| Formula | Space group | Case | Method | Remark | Result |
|---|---|---|---|---|---|
| orthorhombic MgPd₂Au₅ | Pbam, orthorhombic | Ag_Pd center, 1 in 8 | MS-B86bl | doubtful: it includes the strain energy of another functional's geometry | energy of substitution 0.35 eV |
| BaGeP2 | I-42d | (110) surface, 10.2 Å film | DFT (r2SCAN) | - | surface energy 0.49 J m⁻² |